Simulation summary

formula & symmetry & system & theory & remark & result & lab value \\
\hline
Co2 Ni2 Pd1 Pt5 & P2/m & uniaxial [100] strain of -1% & PBEsol & - & volume 13.3 Å³/atom & - \\
Ag2 Co3 Cu2 & I4mm & - & EAM (force field) & without LO-TO splitting & highest zone-center phonon frequency 268 cm-1 & - \\
MoCuO4 & Cmmm & - & r2SCAN-L & doubtful: it includes the strain energy of another functional's geometry & formation energy -1.54 eV/atom & MoCuO4 (P-1): formation enthalpy = -225 kcal/mol, or -1.63 eV/atom (298 K) \\
cubic CaSiO3 perovskite & Pm-3m & -0.75% biaxial strain in the (001) plane & TPSS & - & calculated smallest direct gap 5.681 eV & - \\
Al2 Ga2 Lu1 & I4/mmm & biaxial ε∥ = -1%, (001) plane & PBEsol & - & energy relative to the unstrained cell 1.542 meV/atom; mean in-plane stress, positive in tension -1.418 GPa & - \\
Mn1 Ni2 Pt1 W2 & P4mm & biaxial ε∥ = -1.6%, (100) plane & r2SCAN & - & net magnetic moment 0.00 μB/atom & - \\
La1 Ni1 Ru1 Sn2 & P4/nmm & - & PET-OMat-S (machine-learned potential) & - & bulk modulus 98 GPa & - \\
Ag1 Ga1 Pd4 & Cmmm & - & MACE-MPA-0 (machine-learned potential) & - & shear modulus (Hill average) 43.54 GPa; Young's modulus (Hill average) 118.6 GPa; Poisson's ratio (Hill average) 0.362; longitudinal speed of sound in a polycrystal 4.334 km/s; transverse speed of sound in a polycrystal 2.015 km/s; elastic Debye temperature 270.6 K & - \\
CaTi2In4 & I4/mmm & - & PBEsol & - & elastic constant C33 117.9 GPa; elastic constant C44 48.71 GPa; Poisson's ratio (Hill average) 0.260; longitudinal speed of sound in a polycrystal 4.526 km/s; transverse speed of sound in a polycrystal 2.577 km/s; elastic Debye temperature 306.8 K & - \\
gallium vanadate & Cmcm & uniaxial [100] strain of +1.5% & HSE06 & - & calculated band gap 4.76 eV & - \\
ordered PbS0.2Se0.8 & C2/m & - & GFN1-xTB (tight binding) & - & lowest optical phonon at the zone centre (negative if imaginary) -59.55 cm⁻¹ & - \\
Cu5 Mo1 & P-62m & same cell size and shape as MoPd5 & SevenNet-l3i5 (machine-learned potential) & - & elastic constant C44 5.79 GPa; Poisson's ratio (Hill average) 0.391; longitudinal speed of sound in a polycrystal 2.980 km/s; transverse speed of sound in a polycrystal 1.260 km/s; elastic Debye temperature 171.1 K & - \\
Au1 Nb8 & I4/mmm & - & r2SCAN+SOC & - & calculated band gap 0.00 eV & - \\
GeTiSe3 & R-3 & at 4.5 GPa & rev-vdW-DF2 & - & volume 20.7 Å³/atom & - \\
Pb2 S8 Ti1 V1 & P-3m1 & - & rVV10 & - & calculated band gap 0.00 eV & - \\
Ge2 Hg1 S2 Te1 & P-3m1 & - & TASK & - & density of states within about 0.2 eV of the Fermi level 0.130 states/eV per atom & - \\